Calculations on ScBi3Se4Cl4 (Cm) with HSE06+D3(BJ) yield a hole effective mass m<sub>h</sub>* harmonically averaged over directions of 1.394 m₀ and a mixing enthalpy with respect to P63mc BiSeCl and P63mc ScSeCl of -8.747 meV/atom.
Calculations on GeIrLaN (P4/nmm) with HSE yield a calculated energy gap of 0.00 eV.
Calculations on AgAlB<sub>4</sub> (P6/mmm) with r²SCAN yield a DOS within ~0.2 eV of E<sub>F</sub> of 0.138 states/eV per atom.
Calculations on TeSe2 (C2) with r2SCAN+D3(BJ) yield an average volume per atom of 29.0 Å³/atom.
Calculations on AsTe<sub>2</sub>Y<sub>3</sub> (P-3m1) ((0001) in-plane biaxial strain of -0.75%) with PET-OMat-S (machine-learned potential) yield a min. optical phonon freq. at Γ (imag. as negative) of 77.53 cm-1.
With GGA-PBEsol, we obtain for Al<sub>3</sub>InN<sub>6</sub>Sc<sub>2</sub> (Pm) a ΔH<sub>f</sub> of -1.22 eV atom⁻¹.
Calculations on germanium disulfide (Pna2<sub>1</sub>) with GGA-PBEsol yield a min. optical phonon freq. at Γ (imag. as negative) of 62.04 cm-1, a mean high-frequency relative permittivity of 6.389 and a static refractive index n(0) averaged over directions of 2.528. As measured, GeS2 (amorphous) has a refractive index of 2.2 (at 589 nm).
Calculations on RuV<sub>4</sub>W (Cmmm) ((001) in-plane biaxial strain of -3%) with GGA-PBEsol yield a min. optical phonon freq. at Γ (imag. as negative) of 180.6 cm-1.